First-principles data

At the LAK with a full core hole on r2SCAN geometries level, an O atom (neighbours Ga at 1.83 Å (which has 4 O), Ga at 1.88 Å (5 O), In at 2.14 Å (5 O)) in amorphous In-Ga-Zn oxide (In:Ga:Zn = 1:4:1) (defect-free, quenched sample 2, 1 eV broadening, energy scale calibrated to ZnO's measured peak) (remark: such values missed their lab check; a learned potential made the glass) shows an O K-edge XANES onset energy at σ = 0.25 Mb of 532.20 eV, an O K-edge XAS centroid (528–548 eV) of 538.78 eV, a 1st peak energy in O K-XANES (of 4 peaks) of 533.7 eV, an energy of the 2nd of 4 maxima in the oxygen K-edge X-ray absorption spectrum of 536.7 eV, an O K-edge absorption peak energy (3rd of 4 peaks) of 539.1 eV and an O K-edge XAS peak position (4th of 4 peaks) of 543.1 eV. According to r2SCAN with half a core hole, an O atom (neighbours Ga at 1.86 Å (which has 4 O), Ga at 2.02 Å (5 O), In at 2.12 Å (6 O), In at 2.18 Å (6 O)) in amorphous 3:2:1 indium-gallium-zinc oxide (defect-free, quenched sample 5, 1 eV broadening, energy scale calibrated to ZnO's measured peak) (remark: such values missed their lab check; a learned potential made the glass) has an O K-edge XANES onset energy at σ = 0.25 Mb of 532.86 eV, an O K-edge XAS centroid (528–548 eV) of 539.21 eV, a 1st peak energy in O K-XANES (of 2 peaks) of 535.2 eV and an energy of the 2nd of 2 maxima in the oxygen K-edge X-ray absorption spectrum of 540.1 eV. At the LAK with a full core hole on r2SCAN geometries level, an O atom (neighbours Zn at 2.02 Å (which has 3 O), Zn at 2.05 Å (4 O), Zn at 2.08 Å (4 O), Zn at 2.11 Å (4 O), Zn at 2.17 Å (4 O); 2.75 Å from the defect) at an O vacancy (charge 0; the missing O was bonded to 4 Zn; nearest metals Zn at 1.7 Å, Zn at 1.8 Å, Zn at 1.9 Å, Zn at 2.1 Å and Zn at 3.2 Å) in non-crystalline In-Zn oxide of metal composition In:Zn = 1:5 (1 eV broadening, energy scale calibrated to ZnO's measured peak) (remark: such values missed their lab check; a learned potential made the glass; it may ionize in a larger cell) shows an O K-edge XANES onset energy at σ = 0.25 Mb of 531.94 eV, an O K-edge XAS centroid (528–548 eV) of 538.17 eV, a 1st peak energy in O K-XANES (of 2 peaks) of 535.3 eV and an energy of the 2nd of 2 maxima in the oxygen K-edge X-ray absorption spectrum of 544.9 eV. At the LAK with a full core hole on r2SCAN geometries level, an O atom (neighbours Zn at 2.01 Å (which has 4 O), Zn at 2.02 Å (4 O), In at 2.17 Å (5 O), In at 2.36 Å (5 O); 2.58 Å from the defect) at an O vacancy (charge +2; the missing O was bonded to 2 In and 2 Zn; nearest metals In at 2.4 Å, In at 2.5 Å, Zn at 2.5 Å, Zn at 2.9 Å and Zn at 2.9 Å) in non-crystalline In-Zn oxide of metal composition In:Zn = 1:3 (1 eV broadening, energy scale calibrated to ZnO's measured peak) (remark: such values missed their lab check; a learned potential made the glass) shows an O K-edge XANES onset energy at σ = 0.25 Mb of 531.46 eV, an O K-edge XAS centroid (528–548 eV) of 537.98 eV, a 1st peak energy in O K-XANES (of 3 peaks) of 534.2 eV, an energy of the 2nd of 3 maxima in the oxygen K-edge X-ray absorption spectrum of 537.4 eV and an O K-edge absorption peak energy (3rd of 3 peaks) of 544.2 eV. According to LAK with a full core hole on r2SCAN geometries, an O atom (neighbours Ga at 1.90 Å (which has 6 O), In at 2.11 Å (5 O), In at 2.18 Å (6 O)) in non-crystalline In-Ga oxide of metal composition In:Ga = 3:1 (defect-free, quenched sample 7, 1 eV broadening, energy scale calibrated to ZnO's measured peak) (remark: such values missed their lab check; a learned potential made the glass) has an O K-edge XANES onset energy at σ = 0.25 Mb of 531.54 eV, an O K-edge XAS centroid (528–548 eV) of 538.33 eV, a 1st peak energy in O K-XANES (of 3 peaks) of 533.7 eV, an energy of the 2nd of 3 maxima in the oxygen K-edge X-ray absorption spectrum of 538.0 eV and an O K-edge absorption peak energy (3rd of 3 peaks) of 540.7 eV. At the r2SCAN with half a core hole level, an O atom (neighbours Zn at 1.86 Å (which has 4 O), In at 2.04 Å (6 O), In at 2.05 Å (5 O)) in amorphous 4:2:3 indium-gallium-zinc oxide (defect-free, quenched sample 6, 1 eV broadening, energy scale calibrated to ZnO's measured peak) (remark: such values missed their lab check; a learned potential made the glass) shows an O K-edge XANES onset energy at σ = 0.25 Mb of 531.70 eV, an O K-edge XAS centroid (528–548 eV) of 538.56 eV, a 1st peak energy in O K-XANES (of 4 peaks) of 533.9 eV, an energy of the 2nd of 4 maxima in the oxygen K-edge X-ray absorption spectrum of 535.9 eV, an O K-edge absorption peak energy (3rd of 4 peaks) of 538.2 eV and an O K-edge XAS peak position (4th of 4 peaks) of 541.9 eV. According to LAK with a full core hole on r2SCAN geometries, an O atom (neighbours Ga at 1.89 Å (which has 5 O), In at 2.07 Å (5 O), In at 2.13 Å (6 O)) in amorphous 2:1:3 indium-gallium-zinc oxide (defect-free, quenched sample 4, 1 eV broadening, energy scale calibrated to ZnO's measured peak) (remark: such values missed their lab check; a learned potential made the glass) has an O K-edge XANES onset energy at σ = 0.25 Mb of 532.14 eV, an O K-edge XAS centroid (528–548 eV) of 538.66 eV, a 1st peak energy in O K-XANES (of 2 peaks) of 534.2 eV and an energy of the 2nd of 2 maxima in the oxygen K-edge X-ray absorption spectrum of 538.0 eV. According to r2SCAN with half a core hole, the mean spectrum of 8 random O atoms in amorphous In-Zn oxide (In:Zn = 1:1) (defect-free, quenched sample 5, 1 eV broadening, energy scale calibrated to ZnO's measured peak) (remark: such values missed their lab check; a learned potential made the glass) has an O K-edge XANES onset energy at σ = 0.25 Mb of 531.47 eV, an O K-edge XAS centroid (528–548 eV) of 538.36 eV, a 1st peak energy in O K-XANES (of 2 peaks) of 533.7 eV and an energy of the 2nd of 2 maxima in the oxygen K-edge X-ray absorption spectrum of 537.9 eV. According to LAK with a full core hole on r2SCAN geometries, an O atom (of a hydroxyl; neighbours Zn at 1.96 Å (which has 4 O), Zn at 2.00 Å (4 O), Zn at 2.21 Å (4 O); H at 0.979 Å; 0.98 Å from the defect) at interstitial H (charge +1; as a hydroxyl; nearest metals Zn at 2.4 Å, Zn at 2.4 Å, Zn at 2.6 Å, Ga at 2.8 Å and Zn at 2.8 Å) in amorphous 1:3:6 indium-gallium-zinc oxide (1 eV broadening, energy scale calibrated to ZnO's measured peak) (remark: such values missed their lab check; a learned potential made the glass; includes a lasting rearrangement of the glass) has an O K-edge XANES onset energy at σ = 0.25 Mb of 534.07 eV, an O K-edge XAS centroid (528–548 eV) of 539.31 eV and an O K-edge NEXAFS peak energy (sole peak) of 537.0 eV. At the LAK with a full core hole on r2SCAN geometries level, an O atom (neighbours Zn at 1.97 Å (which has 4 O), Zn at 1.99 Å (4 O), Ga at 2.06 Å (5 O), Zn at 2.11 Å (5 O); 2.62 Å from the defect) at an O vacancy (charge +2; the missing O was bonded to 4 Zn; nearest metals Zn at 2.2 Å, Zn at 2.6 Å, Zn at 3.0 Å, Ga at 3.1 Å and Zn at 3.2 Å) in non-crystalline Ga-Zn oxide of metal composition Ga:Zn = 1:2 (1 eV broadening, energy scale calibrated to ZnO's measured peak) (remark: such values missed their lab check; a learned potential made the glass) shows an O K-edge XANES onset energy at σ = 0.25 Mb of 531.81 eV, an O K-edge XAS centroid (528–548 eV) of 538.38 eV, a 1st peak energy in O K-XANES (of 3 peaks) of 534.2 eV, an energy of the 2nd of 3 maxima in the oxygen K-edge X-ray absorption spectrum of 538.4 eV and an O K-edge absorption peak energy (3rd of 3 peaks) of 544.5 eV. At the LAK with a full core hole on r2SCAN geometries level, an O atom (neighbours Ga at 1.83 Å (which has 4 O), Zn at 1.93 Å (4 O), Zn at 1.97 Å (5 O)) in non-crystalline Ga-Zn oxide of metal composition Ga:Zn = 1:1 (defect-free, quenched sample 1, 1 eV broadening, energy scale calibrated to ZnO's measured peak) (remark: such values missed their lab check; a learned potential made the glass) shows an O K-edge XANES onset energy at σ = 0.25 Mb of 532.20 eV, an O K-edge XAS centroid (528–548 eV) of 538.45 eV, a 1st peak energy in O K-XANES (of 2 peaks) of 534.8 eV and an energy of the 2nd of 2 maxima in the oxygen K-edge X-ray absorption spectrum of 538.0 eV. At the r2SCAN with a full core hole level, an O atom (of a hydroxyl; neighbours Zn at 1.98 Å (which has 5 O), Zn at 2.05 Å (4 O), In at 2.33 Å (6 O); H at 1.002 Å; 1.0 Å from the defect) at interstitial H (charge +1; as a hydroxyl; nearest metals Zn at 2.2 Å, Zn at 2.4 Å, Zn at 2.5 Å, Ga at 2.5 Å and In at 2.7 Å) in amorphous In-Ga-Zn oxide (In:Ga:Zn = 1:1:2) (1 eV broadening, energy scale calibrated to ZnO's measured peak) (remark: such values missed their lab check; a learned potential made the glass) shows an O K-edge XANES onset energy at σ = 0.25 Mb of 533.67 eV, an O K-edge XAS centroid (528–548 eV) of 539.62 eV, a 1st peak energy in O K-XANES (of 2 peaks) of 536.3 eV and an energy of the 2nd of 2 maxima in the oxygen K-edge X-ray absorption spectrum of 539.5 eV.